tetragonal RbLiZnO₂ (I4̄m2, #119) was studied in HSE06, where its calculated energy band gap equals 3.85 eV.
The neutral thallium self-interstitial in MgTlF₃ fluoroperovskite (40-atom simulation cell) was studied in PBE0 (remark: doubtful), where its M_tot per cell equals 0.000 μB and its highest spin moment of any atom equals 0.000 μB.
Within CAM-B3LYP, chlorine substituting for sulfur (site 1 of 3) in orthorhombic Cu₂ZnGeS₄ (1 in every 16 substituted) is found to have a calculated HOMO-LUMO gap of 3.539 eV, a M_tot per cell of 1 μB and a highest spin moment of any atom of 0.230 μB.
Within PET-OMat-S (machine-learned potential), the (110) surface of MoRu2Al (P4/mmm) (6.3 Å film) is found to have a surface energy γ of 2.45 J/m2.
Ga substituting for Ge (next to 4 Ni, 1 Pd and 4 Pt) in PdPtNi2Ge2 (P4mm) (1 in 8) was studied in r²SCAN+SOC, where its ΔE_sub equals -0.38 eV.
Strontium substituting for yttrium (site 1 of 2) in monoclinic Y₆PAs₅ (C2/m, #12) (1 in every 18 substituted) was studied in OFR2 (remark: doubtful: it includes the strain energy of another functional's geometry), where its ΔE_sub equals 1.65 eV.
rhombohedral Ba₂SeTe(112̄0) (R3̄m, #166) (4.8 Å slab) was studied in SevenNet-l3i5 (machine-learned potential), where its surface energy γ equals 0.37 J/m2.
Within HSE06, manganese substituting for cobalt in cubic NbIrCo₄ (F4̄3m, #216) (1 in every 16 substituted) is found to have a M_tot per cell of 33.99 μB and a highest spin moment of any atom of 3.884 μB.
Within HISS, the (101) surface of Cu2CoBr4 (I-42m) (14.8 Å film) (remark: doubtful: it includes the strain energy of another functional's geometry) is found to have a surface energy γ of 0.09 J/m2.
trigonal CaIr₂O₆(101̄1) (P3̄1m, #162) (6.6 Å slab) was studied in HSE06, where its magnetic moment equals 0.22 μB per atom.
Within AM05, the neutral strontium self-interstitial in monoclinic SrCa₂YSe₄ (P2/m, #10) (32-atom simulation cell) is found to have a DOS near EF (about ±0.4 eV) of 0.339 states/eV per atom.
The (10-11) surface of MgPt3Ga3 (R-3) (11.0 Å film) was studied in HISS (remark: doubtful: it includes the strain energy of another functional's geometry), where its surface energy γ equals 1.38 J/m2.
Within r²SCAN, Zr substituting for Sc in Sc3VO6 (R-3) (16.7% Zr) is found to have a M_tot per cell of 5 μB and a highest spin moment of any atom of 2.127 μB.
The neutral bismuth vacancy in trigonal CaMn₂Bi₂ (P3̄m1, #164) (30-atom host supercell, chemical potentials taken from the elemental phases) was studied in LDA (remark: doubtful: it includes the strain energy of another functional's geometry), where its E_f equals 3.53 eV.
Copper substituting for manganese (next to 8 Mn) in cubic Mn₃Si (Fm3̄m, #225) (1 in every 24 substituted) was studied in r²SCAN (remark: doubtful: the cells may be in different spin or electronic states, so their differences needn't come from the stated change), where its average bond length at the dopant site (8 nearest neighbors) equals 2.512 angstrom.
Ga substituting for Al (site 2 of 3) in FeAl6 (Cmcm) (1 in 24) was studied in BEEF-vdW, where its DOS near EF (about ±0.4 eV) equals 0.342 states/eV per atom.